{"formula": "ordered Cu2Te2.5Se0.5", "sg": "Pmmn", "xc": "r2SCAN", "phonon-limited resistivity at room temperature along the most conductive direction (r2SCAN) [μΩ cm]": 55.67}
{"formula": "Zr4InC2", "sg": "Cmcm", "xc": "r2SCAN", "phonon-limited resistivity at room temperature along the most conductive direction (r2SCAN) [μΩ cm]": 25.67}
{"formula": "Nd2NiAl4Ge2", "sg": "I4/mmm", "xc": "r2SCAN", "phonon-limited resistivity at room temperature along the most conductive direction (r2SCAN) [μΩ cm]": 19.82}
{"formula": "purple plague (AuAl2)", "xc": "r2SCAN", "phonon-limited resistivity at room temperature along the most conductive direction (r2SCAN) [μΩ cm]": 6.01}
{"formula": "Er3Cu2Ga3", "sg": "Cmcm", "xc": "r2SCAN", "phonon-limited resistivity at room temperature along the most conductive direction (r2SCAN) [μΩ cm]": 28.12}
{"formula": "Sc6TeSe2", "sg": "P2_1/c", "xc": "r2SCAN", "phonon-limited resistivity at room temperature along the most conductive direction (r2SCAN) [μΩ cm]": 154.58}
{"formula": "Y4AsTe3", "sg": "Cmmm", "xc": "r2SCAN", "phonon-limited resistivity at room temperature along the most conductive direction (r2SCAN) [μΩ cm]": 38.01}
{"formula": "CaTbPt6", "sg": "P4/mmm", "xc": "r2SCAN", "phonon-limited resistivity at room temperature along the most conductive direction (r2SCAN) [μΩ cm]": 16.54, "resistivity anisotropy ρ_max/ρ_min (r2SCAN)": 1.09, "ρph(77 K) from Ziman's formula with r2SCAN [μΩ cm]": 3.47, "phonon-limited temperature coefficient of resistivity α (r2SCAN, 300 K) [% per K]": 0.345, "Drude relaxation time at room temperature [fs]": 9.9, "intraband plasma energy at the r2SCAN level [eV]": 5.40}